KBa4Np3O12 (Im-3m) by r²SCAN -> E_form -3.2 eV atom⁻¹
TiNb (P4/nmm) by r²SCAN -> E_form 0.0 eV atom⁻¹
monoclinic Sr2AuIn3 (Cm) by r²SCAN -> E_form -0.7 eV atom⁻¹
monoclinic Ra2SrPuO6 (P21/c) by r²SCAN -> E_form -3.0 eV atom⁻¹